First-principles data

transition-state theory on optB88-vdW//r2SCAN+rVV10 (no better than guessing on published processes) predicts that the initial uptake of MoCl5 after the inhibitor acetylacetone (enol) (100 Pa; a full layer wherever it stays) on clean Pt(111) vs. amorphous SiO2 with 4.1 OH/nm² (precursor at 10 Pa) (remark: r2SCAN+rVV10 missed its lab check on sticking probabilities; first steps on ideal surfaces, not a film's selectivity; one patch of a glass that a learned potential made; the slab has a lower form; this approach missed its lab check on selectivity; uptake on SiO2 may be too low) has a log10 of the uptake rate on Pt(111) over that on SiO2 (250 °C) of -4.6, a log10 of the uptake rate on Pt(111) over that on SiO2 (400 °C) of -4.3 and a log10 of the uptake rate on Pt(111) over that on SiO2 (550 °C) of -3.8.

HSE06 predicts that one added water molecule (whole or as two hydroxyls) in amorphous Ga-Zn oxide (Ga:Zn = 1:5) (at a site beside a void where it rests at charge 0 as two hydroxyls, with O bonded to Zn at 1.94 Å, Zn at 2.01 Å, Zn at 2.36 Å, and O bonded to Zn at 2.12 Å, Zn at 2.13 Å, Zn at 2.14 Å) (remark: a learned potential made the glass; not checked against measurements, and a related check on crystals missed; one site in one model) has an energy as two hydroxyls less that as the whole molecule of -0.76 eV.

HSE06 gives (Zn, Nb)-codoped w-GaN with Zn on 33.3% and Nb on 16.7% of cation sites (stress-free, one quasi-random Ga24Zn16Nb8N48 cell) (remark: not checked against measurements) a lattice constant a of 3.271 Å and a lattice constant c of 5.221 Å.

r2SCAN+rVV10 gives N2H4 adsorbed on AlN(0001), with NH2 on three in four of the top Al atoms and NH3 on the rest (coverage 1.00 per nm², intact) (remark: the slab has an unscreened polarization field) a shortest hydrogen bond (N-H···N, from the adsorbate's H to the acceptor) of 2.33 Å, a largest change in N-H bond length on adsorption of 0.005 Å and a largest change in N-N bond length on adsorption of 0.000 Å.

r2SCAN gives a vacancy of O in Si2N2O (Cmc21) (net spin 0 μB at charge 0 and 1 μB at charge -1) a mass-weighted displacement ΔQ between the charge states (0/-1) of 1.40 amu^½ Å and a largest displacement of an atom between the charge states (0/-1) of 0.17 Å.

optB88-vdW//rev-vdW-DF2 gives breakdown of SiH3SiH2 already adsorbed on ruthenium (10-15) into SiH3* and SiH2* (remark: the same calculation in rev-vdW-DF2 missed its lab check; an adsorbate has partly split; a lower path, on which other bonds change too, may exist) an activation barrier from the adsorbed reactant of 0.28 eV.

scalar-relativistic r2SCAN predicts that a single gas-phase pair of neutral B and Ba atoms (lowest electronic state found) has a highest occupied orbital energy (1.6 Å apart) of -3.35 eV, a highest occupied orbital energy (1.8 Å apart) of -2.79 eV, a highest occupied orbital energy (2 Å apart) of -2.67 eV and a highest occupied orbital energy (2.2 Å apart) of -2.81 eV.

PBEsol on r2SCAN+rVV10 geometries gives Bi-doped, O-deficient anatase TiO2 (2 Bi_Ti + 1 V_O in 12 f.u.) (lowest arrangement found, stress-free, space group P1, the ideal anatase cell's axes a ≤ b) (remark: not checked against measurements; the anatase cell is partly reconstructed) a mean Born effective charge of Bi along a of 4.34 e, a mean Born effective charge of Bi along b of 4.53 e, a mean Born effective charge of Bi along c of 4.95 e, a mean Born effective charge of Ti along a of 5.66 e, a mean Born effective charge of Ti along b of 5.86 e and a mean Born effective charge of Ti along c of 5.18 e.